DFT results

CuO6Y3 (110) surface (#2), 5.8-Å-thick slab / HSE06 / electron affinity χ 4.08 eV
ordered Sn0.25Si0.25Ge0.5 (#156), neutral missing Ge atom (next to 3 Ge and 1 Sn), 32-atom cell, chemical potentials of the pure elements / LDA (remark: doubtful: it includes the strain energy of another functional's geometry) / defect formation enthalpy ΔH_f 2.37 eV